A defect pair of a H interstitial and an As atom occupying a Si lattice site in alpha-quartz silicon(IV) oxide (q = -1, S = 1/2, approximately C1 symmetry) was studied in PBEsol on HSE06 geometries (remark: this charge is never the stable one), where its sum of As atomic spin populations equals 0.65 electrons, its sum of H atomic spin populations equals 0.02 electrons, its sum of O atomic spin populations equals 0.31 electrons and its sum of Si atomic spin populations equals 0.02 electrons.